{"formula": "stannite Cu2MnGeSe4", "xc": "r2SCAN", "elastic stiffness coefficient c44 [GPa]": 33.11, "highest spin magnetic moment among all atomic sites [μ_B]": 4.406, "Poisson's ratio (Voigt–Reuss–Hill average)": 0.334, "longitudinal sound speed in the polycrystalline material [km s⁻¹]": 4.286, "transverse wave speed cT in a polycrystalline solid [km s⁻¹]": 2.142, "Debye temperature (elastic) [K]": 254.1}